Calculated properties

PBEsol gives H substituting for O (next to 1 Ge and 2 Si) in GeSiO4 [Cmmm] (1 in 16) a substitution energy of 6.05 eV.